Calculated properties

Formula  Symmetry  Method  Binding energy per atom relative to free atoms [eV/atom]  experimental value
defect chalcopyrite In2CdTe4  -  DFT-r2SCAN  2.64  -
CdCl2-type NiCl2  R-3m  r2SCAN+rVV10  3.64  cohesive energy = 3.33 eV per atom
SnSr2Se5  P21212  DFT-r2SCAN  3.80  -
magnetite (Fe3O4)  Fd-3m  DFT-r2SCAN  5.26  cohesive energy = 4.97 eV per atom (cubic, atomization enthalpy at 298 K, thermochemical cycle)
beta-UO3  -  DFT-r2SCAN  6.68  -
rhombohedral Bi2Se3  R-3m  r2SCAN+rVV10  3.08  cohesive energy = 2.62 eV per atom (heats of formation)
chalcopyrite GaAgSe2  I-42d  r2SCAN+rVV10  3.42  cohesive energy = 3.651 eV per atom (mass spectrometry)
CaV2O6  C2/m  r2SCAN+rVV10  6.08  -